Within HSE06, the Sn_{Ga}–Fe_{Ga} complex in GaN (charge 0, spin 2, about Cs symmetry, nucleus: Ga with 4 N at 1.91 to 1.96 Å, 3.13 Å from the atom with the most spin, mean of 2 alike) (remark: the isotropic part lacks core polarization) is found to have a ⁶⁹Ga isotropic hyperfine coupling of 10.3 MHz and a ⁶⁹Ga anisotropic hyperfine parameter b (A∥ = a + 2b) of 0.70 MHz.
Within HSE06, the Mn_{Ga} defect in beta-Ga2O3 (charge -1, spin 5/2, on the Ga site with 6 O at a mean 2.00 Å, about Cs symmetry, nucleus: Ga with 4 O at 1.80 to 1.87 Å, 3.37 Å from the atom with the most spin, mean of 2 alike) (remark: the isotropic part lacks core polarization) is found to have a ⁶⁹Ga isotropic hyperfine coupling of 8.64 MHz and a ⁶⁹Ga anisotropic hyperfine parameter b (A∥ = a + 2b) of 0.50 MHz.
The Ta_{i} defect in GaAs (charge +2, spin 3/2, about Td symmetry, nucleus: Ga with 4 As at 2.44 to 2.47 Å, 6.22 Å from the atom with the most spin, mean of 12 alike) was studied in HSE06 (remark: the isotropic part lacks core polarization), where its ⁶⁹Ga isotropic hyperfine coupling equals 2.59 MHz and its ⁶⁹Ga anisotropic hyperfine parameter b (A∥ = a + 2b) equals 0.13 MHz.